Ag2InGaSe4 (I-4), (101) surface; r2SCAN+rVV10; surface energy: 0.47 J/m2
ordered K₀.₇₅Na₀.₂₅AgNO₃F(100) surface (P1); r2SCAN; surface energy: 0.28 J/m2
W₃Al₂N₆(011) surface (Cmcm); r2SCAN; surface energy: 2.42 J/m2
V₈CuO₂₀(10-1) surface (P2/m); r2SCAN; surface energy: 0.39 J/m2